gaseous Cu(acac)(py), name: (acetylacetonato)(pyridine)copper by G0W0@ωB97X-D3(BJ)//ωB97X-D3(BJ) (remark: not checked against measurements) → ionisation energy of occupied level 25, counted from the highest, degenerate levels grouped 18.5 eV, ionisation energy of occupied level 26, counted from the highest, degenerate levels grouped 21.2 eV, ionisation energy of occupied level 27, counted from the highest, degenerate levels grouped 21.8 eV, ionisation energy of occupied level 28, counted from the highest, degenerate levels grouped 23.2 eV, ionisation energy of occupied level 29, counted from the highest, degenerate levels grouped 23.8 eV, ionisation energy of occupied level 30, counted from the highest, degenerate levels grouped 24.8 eV
gaseous Ir(iPr-amd)(C2H4), name: (N,N'-diisopropylacetamidinato)(ethylene)iridium by G0W0@ωB97X-D3(BJ)//ωB97X-D3(BJ) (remark: not checked against measurements) → ionisation energy of occupied level 25, counted from the highest, degenerate levels grouped 23.5 eV, ionisation energy of occupied level 26, counted from the highest, degenerate levels grouped 25.0 eV, ionisation energy of occupied level 27, counted from the highest, degenerate levels grouped 26.9 eV, ionisation energy of occupied level 28, counted from the highest, degenerate levels grouped 29.3 eV
gaseous IrCp(C2Me2)(CO), name: (2-butyne)(carbonyl)(cyclopentadienyl)iridium by G0W0@ωB97X-D3(BJ)//ωB97X-D3(BJ) (remark: not checked against measurements) → ionisation energy of occupied level 25, counted from the highest, degenerate levels grouped 24.7 eV, ionisation energy of occupied level 26, counted from the highest, degenerate levels grouped 27.3 eV, ionisation energy of occupied level 27, counted from the highest, degenerate levels grouped 33.3 eV
gaseous Ru(vtms)(CO)4, name: tetracarbonyl(vinyltrimethylsilane)ruthenium by G0W0@ωB97X-D3(BJ)//ωB97X-D3(BJ) (remark: not checked against measurements) → ionisation energy of occupied level 25, counted from the highest, degenerate levels grouped 22.8 eV, ionisation energy of occupied level 26, counted from the highest, degenerate levels grouped 23.7 eV, ionisation energy of occupied level 27, counted from the highest, degenerate levels grouped 34.9 eV
gaseous PtOCl2, name: dichlorooxoplatinum by G0W0@ωB97X-D3(BJ)//ωB97X-D3(BJ) (remark: not checked against measurements; a ground state's spin is unsure) → ionisation energy of occupied level 25, counted from the highest, degenerate levels grouped 25.5 eV, ionisation energy of occupied level 26, counted from the highest, degenerate levels grouped 29.8 eV, ionisation energy of occupied level 27, counted from the highest, degenerate levels grouped 32.1 eV